Simulation summary

Zr replacing Ti (8-fold site) in hexagonal Ti5Si3C (space group No. 193) (1 in 20) was studied in PET-OMAD-S (machine-learned potential), where its substitutional energy equals 0.56 eV.

Hf substituting for La in La2Zn17 (space group R-3m) (1 in 4) was studied in PET-MAD-S 1.6 (machine-learned potential), where its substitutional energy equals 1.78 eV.

Ge substituting for Ga in zinc-blende GaN (space group F-43m) (1 in 27) was studied in AM05 (remark: doubtful: it includes the strain energy of another functional's geometry), where its substitutional energy equals 1.98 eV.

Within rev-vdW-DF2, Nb replacing Mo in trigonal ordered W0.5Mo0.5S0.5Te1.5 (space group No. 156) (1 in 4) (remark: doubtful) is found to have a substitutional energy of -0.98 eV.

Ge replacing Sn in tetragonal copper zinc tin sulfide (space group No. 82) (1 in 4) was studied in SevenNet-l3i5 (machine-learned potential), where its substitutional energy equals 0.13 eV.

As replacing O (site 4 of 4) in monoclinic ordered Mg0.875Zn0.125O (space group No. 10) (1 in 16) was studied in r2SCAN (remark: doubtful), where its substitutional energy equals 10.97 eV.

Cu replacing Ni in tetragonal strontium nickel molybdate (1 in 4) was studied in r2SCAN (remark: doubtful: it includes the strain energy of another functional's geometry), where its substitutional energy equals 1.46 eV.

Within WC, Bi substituting for Ti (site 1 of 2) in HfWTi2O8 (space group Pmm2) (1 in 4) (remark: doubtful: it includes the strain energy of another functional's geometry) is found to have a substitutional energy of 5.73 eV.

Cd replacing Na in cubic NaSrIn3P4 (space group No. 215) (1 in 4) was studied in RPBE (remark: doubtful: it includes the strain energy of another functional's geometry), where its substitutional energy equals 0.48 eV.

In substituting for Sn in SnGe9 (space group R3m) (1 in 4) was studied in PBE (remark: doubtful: it includes the strain energy of another functional's geometry), where its substitutional energy equals 0.20 eV.

Within r2SCAN, Ge replacing Ga in rhombohedral ordered In0.5Ga0.5N (space group No. 160) (1 in 7) is found to have a substitutional energy of 1.44 eV.

Ir replacing Pt in tetragonal ordered TiPtSi0.5Ge0.5 (space group No. 115) (1 in 8) was studied in PBEsol, where its substitutional energy equals 0.70 eV.

Sn substituting for P in KTiPBr2 (space group P-6m2) (1 in 7) was studied in PBEsol, where its substitutional energy equals 0.63 eV.

Within WC, Mo replacing Nb (3-fold site) in rhombohedral Ta2Nb2C3 (space group No. 160) (1 in 8) (remark: doubtful: it includes the strain energy of another functional's geometry) is found to have a substitutional energy of 0.76 eV.

Within PET-OMAD-S (machine-learned potential), Al replacing Ge in rhombohedral ordered Ge0.25Si0.75 (space group No. 160) (1 in 7) is found to have a substitutional energy of 0.61 eV.

Ge replacing Bi (site 2 of 3) in rhombohedral Bi3SbTe6 (space group No. 160) (1 in 12) was studied in rev-vdW-DF2 (remark: doubtful: it includes the strain energy of another functional's geometry), where its substitutional energy equals 0.60 eV.